tetragonal zinc indium selenide (ZnIn₂Se₄) in I4̄, no. 82, (1 1 0) surface plane, terminated by a half-occupied layer of ZnIn over Se, from the bulk band edges by r²SCAN+rVV10 -> ionization potential 5.98 eV
tetragonal silicon(IV) selenide (SiSe₂) in I4̄2d, no. 122, aluminum incorporated on the silicon sublattice by r²SCAN+rVV10 with HSE06 band edges (remark: further charges may be stable) -> E(0/−) - E_VBM 0.56 eV, E_CBM - E(0/−) 2.71 eV